[harmonic transition-state theory on RPBE//rev-vdW-DF2] reaction Ir(CH2CHCHCH2)(Cp)* → Ir(cyclo[CCHCHCHCH])(CH2CHCHCH2)* + H* on Ir(100) (remark: the reactant is unbound in this method, so this means little): log10 of the rate constant of the forward reaction in s⁻¹ at 200 °C = 9.5, log10 of the rate constant of the forward reaction in s⁻¹ at 300 °C = 10.2, log10 of the rate constant of the forward reaction in s⁻¹ at 400 °C = 10.6
[ωB97M-V/C-PCM//B3LYP-D4] aqueous cleavage of the Si-Ge bond of SiH-Ge at a corner of a ten-atom cage cut from silicon and capped with H, as on a (111) face, with Si elsewhere (a cluster model of SiGe) by water, 3 additional explicit water molecules, pure water, direct pathway without an adduct, not the lowest path found (remark: this method missed its lab check; rough, as a constrained structure stands in for a saddle; ωB97M-V's barriers for Ge and SiGe are far above those from measured etch rates): effective activation Gibbs energy at 25 °C (maximum rise above the lowest preceding minimum, reactants included) = 145.7 kJ/mol
[LAK + Landauer transport] Mg at the Σ7(321)[-111] symmetric tilt GB in bcc Mo, on Mo sites, solute coverage 1.08 atoms/nm² (remark: the same calculation in r2SCAN missed its lab check on pure metals' clean boundaries; may not be converged): solute-induced increase in specific grain boundary resistance = 0.094 fΩ m², specific resistance = 0.895 fΩ m², average electron reflection coefficient = 50.6 %, area-normalised Landauer conductance, G/A = 0.5656 ×10¹⁵ S/m²
[HSE06 on r2SCAN+rVV10 geometries] isolated slab with 8 metal-atom layers built from bulk ferroelectric Pca21 HfO₂ in the (011) orientation, polarization along c, 2 F⁻ adsorbed on the positive surface and 2 O replaced by F on the negative surface per 37 Å² cell (remark: not checked against measurements; includes the effect of the field from its faces' net charge; the bare film is only metastable; it may have no barrier to the lower form; only metastable): E(modified film + released H₂O) − E(bare film + consumed HF), per pair of charges added to the faces = -2.240 eV
[DFT-r2SCAN] wurtzite ZnO doped with Y (4.17% of cation sites), charge-compensated by cation vacancies (2.08% of cation sites), stress-free, Zn₄₅Y₂O₄₈ SQS supercell, one configuration, monodomain (remark: the same calculation in r2SCAN+rVV10 missed its lab check): piezoelectric charge coefficient (d33) = 12.2 pm/V, piezoelectric charge coefficient (d31) = -5.7 pm/V, piezoelectric charge coefficient (d15) = -11.9 pm/V, effective thin-film piezoelectric constant d33,f, clamped in plane, along c = 6.54 pm/V
[DFT-r2SCAN] gallium phosphide (GaP), Cd_Ga-Va_P, in the q = -2 charge state: Ga Bader charge averaged over 4 atoms located 4.1 Å from the center of the defect = 0.79 e, Bader charge on a single P atom at 4.3 Å from the defect centre = -0.80 e, P Bader charge averaged over 2 atoms located 4.6 Å from the center of the defect = -0.80 e
[r2SCAN on r2SCAN+rVV10 geometries] amorphous LaAlO3, reaction La-O + CH3OH → La-OCH3 + H-O of one molecule with one La-O bond, at one 2.33 Å bond picked as typical, with the attacked La bonded to 7 O, and the leaving O to 1 Al and 2 La at angles of 98° and 131° to the bond (remark: not checked against measurements; a learned potential made the glass; other bonds change too; the search is unsure in glasses with a metal; includes a lasting rearrangement of the glass): E(pre-reaction complex) − E(empty glass) − E(free molecule) = 1.38 eV
[PBEsol on HSE06 geometries] a-HfO₂ on a-In₃GaZn₂O₈, model's 4 O atoms bonded to three Hf and one Zn in the amorphous HfO2 in a stack (remark: atoms' shifts narrowly missed their lab check; one small model of the interface): ⟨ΔEB⟩ of O 1s (initial state, zero at the mean line inside the amorphous HfO₂) = 0.18 eV, lowest initial-state O 1s BE shift with respect to the average line position inside the a-HfO₂ = 0.05 eV, maximum initial-state O 1s XPS chemical shift, measured from the mean peak position inside the amorphous HfO₂ = 0.32 eV
[r2SCAN+rVV10] β-Si3N4(0001) with 6.0 NH2 and 6.0 NH per nm², N atom (in a molecule with no bond to the surface; bonded to 2 C and Ti; accepting an H bond from N; one of 4 alike) of intact adsorbed Ti(NMe2)4, coverage 0.67 per nm²: r(N-C) = 1.45 angstrom, r(N-Ti) = 1.92 angstrom, length of the hydrogen bond accepted from nitrogen, measured between H and the acceptor = 2.32 angstrom, perpendicular height above the outermost heavy atom of the adsorbate-free substrate = 3.0 angstrom
[DFT-HSE06] silicon (Si), As_Si-S_Si, charge 0, spin 1/2, about Cs symmetry, nucleus: As with 3 Si at 2.37 Å, part of the defect, 4.01 Å from the atom with the most spin (remark: the cell is far too small for this state; rough, as it's sensitive to the k-mesh; the isotropic part lacks core polarization; in a test radical the isotropic part was over 25% off the all-electron value): Fermi contact hyperfine constant of ⁷⁵As = 116 MHz, axial hyperfine interaction parameter b for ⁷⁵As (where A∥ = a + 2b) = 0.55 MHz
[r2SCAN-D4/SMD//B3LYP-D4 with 12 explicit outer waters] conversion of [TiO(H₂O)₅]²⁺ to [Ti(C₃H₅O₃)(OH)(H₂O)₃]²⁺ in water with uptake of one C₃H₆O₃ and loss of 2 H₂O, ligand, in any protonation state: L-lactate (remark: not checked against measurements, and ωB97M-V/SMD's mean absolute error on binding constants is 2.5 log units): log K at 25 °C = 6.5
[DFT-r2SCAN] diamond (Fd-3m) with In on 3.12% of the C sites (5.5×10²¹ cm⁻³), periodic array of neutral dopants, at the undoped r2SCAN lattice, no spin-orbit coupling (remark: not checked against measurements; its carriers are neither clearly free nor bound; the valence band edge is ill-defined): calculated band center of the lowest impurity band in the band gap, measured from the valence band maximum = 0.25 eV, calculated low-energy edge of the first impurity band in the forbidden gap, referenced to the valence band edge = -0.01 eV, calculated maximum energy of the lowest defect band in the gap above the valence band edge = 1.48 eV, lowest gap impurity band occupation = 97 %, fraction on In of the lowest impurity band in the gap = 29 %, In neighbor projection of the lowest in-gap impurity band = 38 %
[r2SCAN+rVV10] Q³ α-cristobalite SiO₂(101) surface (4.9 SiOH nm⁻²), band of the Si-O stretch of OH bonded to Si (one mode per cell) at the reacting site before the step O-HfCl(OH)2* + H2O → O-Hf(OH)3* + HCl (earlier: HfCl4 binds at O-H and loses Cl as HCl, then H2O replaces the grafted group's Cl with OH, releasing HCl (twice)), in-plane cell area of 1.6 nm² (remark: not checked against measurements): surface-normal component of the infrared intensity per cell = 55 km/mol
[DFT-HSE06] arsenic vacancy (V_As) close to the interface of indium-terminated InAs(001) with HfO₂, 8.1 Å into the InAs from interface 1, the upper cation-terminated (001) face of InAs against HfO2, at a site bonded to 4 In, Fermi level at the VBM of InAs, against grey As (remark: one site in one model; not checked against measurements): E^f (q = +3) = 2.01 eV, E^f (q = +2) = 2.37 eV, E^f (q = +1) = 2.15 eV, E^f (q = 0) = 2.92 eV, E^f (q = -1) = 3.49 eV, E^f (q = -2) = 4.67 eV
[DD-PBE0 on HSE06 geometries] hexagonal La2O3 in P-3m1, Sb on La's site, charge -1, spin 1/2, about Cs symmetry, nucleus: O with 1 Sb at 2.04 Å and 3 La at 2.44 to 2.46 Å, 2.04 Å from the atom with the most spin (remark: this charge is never the stable one): a_iso(¹⁷O) = -7.91 MHz, ¹⁷O dipolar hyperfine coupling T (A∥ = a_iso + 2T) = -6.97 MHz, ¹⁷O NQCC = -4.25 MHz, N↑ − N↓ in the atom's Voronoi cell = 0.051 electrons
[ωB97M-V/SMD//B3LYP-D4] the second transition state in the aqueous oxidation of the Si-Si bond of Si(SiH3)3-SiH3 (a cluster model of silicon) by peracetic acid with HF, 3 further explicit waters, etchant at 1 mol/L, its parts already together, multistep oxidation; at this point: Si-O forms, Si-Si breaks, O-O breaks and H transfer: Si-Si WBO (bond to leaving group) = 0.77, q_IAO(central Si) = -0.20 e, q_IAO(leaving Si) = 0.64 e, Wiberg bond index of the forming Si–O bond = 0.12